First-principles data

Crystal	Space group	expt.	Method	Remark	Heat of formation [eV/atom]
ZnCd2Hg3Te6	P3m1, no. 156	-	r2SCAN meta-GGA	-	-0.37
InGaAl2N3Sb	Pm, no. 6	-	DFT (PBEsol)	-	-0.39
BaZn5	P6/mmm, no. 191	-	PET-OMat-S (machine-learned potential)	-	-0.14
sodium tetraiodoindate	I-4, no. 82	-	DFT (PBEsol)	doubtful: it relaxed to a cell whose proportions differ from the given one's by over 8%	-0.92
ScPt3Al2	P4/mmm, no. 123	-	r2SCAN meta-GGA	-	-1.14
ZrSnTe4	P2/m	-	HSE06+D3(BJ)	-	-0.55
Zr2InSn	P4/mmm, no. 123	-	DFT (PBEsol)	-	-0.44
gamma-dicalcium silicate	Pnma, no. 62	formation enthalpy -2317.9 kJ/mol (gamma)	r2SCAN+D3(BJ)-ATM	-	-3.37
TaW2N3	P31m	-	DFT (PBEsol)	-	-0.39
InGa2N3	P3m1, no. 156	-	DFT (PBEsol)	-	-0.32
Zn3TeN4	I-42m, no. 121	-	DFT (PBEsol)	-	0.18
Ta2Ni3Rh	R-3m, no. 166	-	DFT (PBEsol)	-	-0.30